formula & symmetry & system & theory & remark & result \\
\hline
Sn-doped BP (F-43m, 6.7×10²⁰ cm⁻³, 1.56% of B sites substituted) & - & periodic arrangement of neutral dopant atoms, cell size and shape as in the undoped r2SCAN bulk & DFT (r2SCAN) & not checked against measurements & change from spin-orbit coupling in the Fermi level's depth in the band (undoped host with as many electrons in rigid bands) 0.000 eV \\
WC & P$\bar{6}$m2 & iridium diffusing by the vacancy mechanism, substitutional on the W site, paired with a W vacancy, chemical potentials limited by the elemental phases or spontaneous vacancy formation, competing compounds neglected & PBEsol on r2SCAN geometries & the same calculation in r2SCAN missed its lab check; diffusion in real samples may be far faster & activation energy of diffusion with equilibrium vacancies (W-rich) 10.48 eV; activation energy of diffusion with equilibrium vacancies (C-rich) 9.98 eV \\
polar orthorhombic ZrO$_2$ (space group Pca2_1) with 6.25% of the cations replaced by Y and 6.25% by V & - & 0 GPa, Zr$_{28}$Y$_2$V$_2$O$_{64}$ quasirandom supercell, single configuration, single domain, 1-axis on the long axis, 3-axis on the polarization vector as defined from cubic fluorite & hybrid DFT (HSE06) & not checked against measurements; the polar phase is strongly distorted & elastic constant C44 61 GPa; elastic constant C55 22 GPa; elastic constant C66 65 GPa \\
W_Sc substitution at the CSL Σ3 (112)[1$\bar{1}$0] symmetric tilt boundary in Al$_3$Sc with the L1_2 structure & - & A = 1.64 nm² per solute & RPBE & not checked against measurements; the cut leaves faces that lie above the crystal's plain ones & Rice-Wang change in the work of separation per solute atom (negative if embrittling) (solute left where the cleavage finds it) 0.83 eV \\
polar o-phase (Pca21) ZrO$_2$ (010) film with 6 layers of metal ions and vacuum on both sides & - & polar axis c, 2×1 cell, bare, 1 Al for Zr and 1 interstitial H per 54 Å² cell, dopants in the outermost cation layer & PBEsol on r2SCAN+rVV10 geometries & not checked against measurements & solution energy (taking up corundum and H2O and giving off monoclinic ZrO2) -0.779 eV per Al; change on doping in the vacuum-level step (face near the dopants minus far face) -0.87 eV \\
bond scission in MoBr$_4$* yielding MoBr$_3$* + Br* on Si-terminated Mo$_3$Si(110) after adsorption of an additional 8.9 Si atoms nm⁻² & - & 1.35 nm² of surface per periodic cell & rev-vdW-DF2 & this method missed its lab check on clean surfaces' barriers; the saddle has no imaginary mode on a rigid slab; the clean surface was searched harder than the layer & energy of the transition state less that on the clean surface, both relative to the gas 0.82 eV \\
amorphous In-Ga-Zn oxide (In:Ga:Zn = 1:3:6) & - & O atom (bonded to 1 In and 3 Zn; 2.59 Å from the defect) at an O vacancy holding one H (charge -1; as H on metal; the missing O was bonded to 1 Ga and 3 Zn; nearest metals Zn at 1.7 Å, Ga at 1.8 Å, Zn at 2.1 Å, Zn at 2.1 Å and Ga at 3.4 Å) & LAK on r2SCAN geometries & such values missed their lab check; a learned potential made the glass; it may ionize in a larger cell; metals trap two of the electrons, and in HSE06 such forms are almost never as stable as charge +1 & quadrupole coupling C_Q of ¹⁷O 2.74 MHz \\
low-density amorphous form of SiO$_2$ & - & reaction Si-O + HCl → Si-Cl + H-O of one molecule with one Si-O bond, one bond chosen as representative, 1.63 Å long, coordination 4 O at the attacked Si and 2 Si at the leaving O, angle at that O 127° & PBE0-D3(BJ) on r2SCAN+rVV10 geometries & not checked against measurements; the glass is a bond-switching model & energy of the molecule beside the bond before it reacts (relative to the free gas and the empty glass) -0.41 eV \\
cubic Y$_2$O$_3$ & - & missing yttrium atom (v$_{\mathrm{Y}}$), 6-coordinate Y site, mean Y–O bond length 2.28 Å, spin-only moments 1 μB (charge -2) and 0 μB (charge -3) & DFT (r2SCAN) & one charge is never the lowest (negative U); such values missed their lab check & relaxation energy (charge -2, from the geometry of charge -3) 0.44 eV; Huang Rhys factor (charge -2, from the geometry of charge -3) 9.4; effective phonon energy (charge -2, along the -2/-3 configuration coordinate) 27 meV; relaxation energy (charge -3, from the geometry of charge -2) 0.98 eV; Huang Rhys factor (charge -3, from the geometry of charge -2) 22; effective phonon energy (charge -3, along the -2/-3 configuration coordinate) 38 meV \\
Br⁻ binding to [NiBr(H$_2$O)$_5$]⁺ in water (giving [NiBr$_2$(H$_2$O)$_4$] + H$_2$O) & - & - & PBE0-D3(BJ)/SMD//B3LYP-D4 with no outer waters & the same calculation in ωB97M-V/SMD missed its lab check; the method's mean absolute error on like measurements is 10.0 log units & log10 of the binding constant at 25 °C 4.6 \\
β-Si3N4(0001) with 6.0 NH2 and 6.0 NH per nm² & - & etch step (*N)2(*NH)GeF + HCl(g) → (*N)2GeClF···*NH2 (HCl adding across the Ge-N back bond (to *NH); Ge in place of the reacting Si atom), 1.50 nm² cell & HSE06-D3(BJ)//r2SCAN+rVV10 with a CCSD(T) cluster correction & r2SCAN+rVV10 missed its lab check on barriers; a higher saddle may lie on the way; a proton is already shared or passed in the adsorbed state & activation barrier (from the adsorbed state) 1.37 eV \\
wurtzite GaN & P6$_3$mc & vacancy-cadmium pair (v$_{\mathrm{Ga}}$–Cd$_{\mathrm{Ga}}$), spin state with total moment 3 μB for defect charge -1 and 2 μB for defect charge -2 & HISS + one-dimensional multiphonon theory with HSE06 coupling & the spin is unsure; the pair isn't bound at some charges; from an extrapolated curve; other routes probably dominate; such values missed their lab check badly, and real capture can be far faster & direct multiphonon capture cross-section at 300 K (hole capture at charge -2) 1.9e-20 cm² \\